Simulation summary

Compound & Space group & Case & Functional & Remark & E$_{surf}$ [J/m2] \\
\hline
(001)-oriented CaIn$_{3}$Bi$_{2}$ surface & C2/c & 8.9 Å thick & PBEsol & doubtful: the cells may differ in a second way, such as a distortion that only some of them made, so their differences needn't come from the stated change & 0.4 \\
(110)-oriented RhCo$_{4}$Ga$_{5}$ surface & P4/mmm & 8.2 Å thick & LDA & doubtful: it includes the strain energy of another functional's geometry & 1.9 \\